Computed values

Compound & Space group & Case & Theory & Remark & Result & measured \\
\hline
the gas-phase addition Ta((CH3)3CN)(N(CH3)2)3 + H2O → Ta((CH3)3CNH)(N(CH3)2)3(OH) & - & - & ωB97M-V//ωB97X-D3(BJ) & - & ratio of the Eckart tunneling-corrected to the uncorrected rate constant for the highest TS at 100 °C 2.9; ratio of the Eckart tunneling-corrected to the uncorrected rate constant for the highest TS at 200 °C 2; ratio of the Eckart tunneling-corrected to the uncorrected rate constant for the highest TS at 300 °C 1.6; ratio of the Eckart tunneling-corrected to the uncorrected rate constant for the highest TS at 400 °C 1.4 & - \\
Ni2Zn3Ge & Fd-3m & - & r²SCAN & - & a-axis lattice constant 10.754 Å & a = 10.881 Å (Ni2SiZn3 type, X-ray diffraction) \\
amorphous indium zinc oxide with an atomic In:Zn ratio of 1:3 & - & In atom (bonded to 6 O; 2.68 Å from the defect) at interstitial H (charge -1; as H on metal; nearest metals Zn at 1.6 Å, Zn at 1.7 Å, In at 2.7 Å, Zn at 2.7 Å and In at 2.8 Å) & LAK on r2SCAN geometries & such values missed their lab check, which had only other elements; a learned potential made the glass; usually not the lowest form at this charge & C_Q(¹¹⁵In) 208 MHz & - \\
hafnium zirconate (HfZrO4) & Pc & oxygen divacancy (V_O–V_O), polar orthorhombic phase, Hf and Zr in alternate (001) planes, charge -1, spin 1/2, on the O site with 2 Hf and 2 Zr at a mean 2.19 Å and the O site with 2 Hf and 2 Zr at a mean 2.19 Å, about C1 symmetry, nucleus: Zr with 6 O at 2.09 to 2.33 Å, 3.44 Å from the atom with the most spin & DD-PBE0 on HSE06 geometries & this charge is never the stable one & site spin magnetisation (Voronoi-cell integration) 0.055 electrons & - \\
adsorbed Al(CH3)2I on Al-terminated Al3Ti(110) & - & - & detailed balance with unit sticking on r2SCAN+rVV10//rev-vdW-DF2 & the same calculation in rev-vdW-DF2 missed its lab check on binding energies; an adsorbate has partly split; some starts fell apart, so it may be short-lived & lg(k_des/s⁻¹) at T = 200 °C 3.8; lg(k_des/s⁻¹) at T = 300 °C 6.2; lg(k_des/s⁻¹) at T = 400 °C 7.8 & - \\
baddeleyite-type hafnium(IV) oxide & - & hafnium monovacancy (V_Hf), charge -3, spin 1/2, about C1 symmetry, nucleus: Hf with 7 O at 1.91 to 2.30 Å, 2.09 Å from the atom with the most spin & DD-PBE0 on HSE06 geometries & this charge is never the stable one & site spin magnetisation (Voronoi-cell integration) -0.011 electrons & - \\
InGaZnO4 in the amorphous state & - & Zn atom (bonded to 4 O; 3.59 Å from the defect) at interstitial H (charge -1; as a hydroxyl; nearest metals Zn at 2.2 Å, Zn at 2.3 Å, Ga at 2.4 Å, In at 2.7 Å and In at 3.0 Å) & r²SCAN & such values missed their lab check; a learned potential made the glass; it may ionize in a larger cell; metals trap two of the electrons, and in HSE06 such forms are almost never as stable as charge +1; includes a lasting rearrangement of the glass & C_Q (e²qQ/h) of ⁶⁷Zn -26.0 MHz; electric-field-gradient (EFG) asymmetry η 0.70 & - \\
amorphous 2:1:1 indium-gallium-zinc oxide & - & Zn atom (bonded to 4 O; to 5 O without the defect; 3.09 Å from the defect) at an O vacancy (charge +2; the missing O was bonded to 1 In, 2 Ga and 1 Zn; nearest metals Ga at 2.1 Å, Ga at 2.2 Å, In at 2.7 Å, Ga at 3.0 Å and Zn at 3.1 Å) & r²SCAN & such values missed their lab check; a learned potential made the glass; includes a lasting rearrangement of the glass & C_Q (e²qQ/h) of ⁶⁷Zn 26.9 MHz; electric-field-gradient (EFG) asymmetry η 0.37 & - \\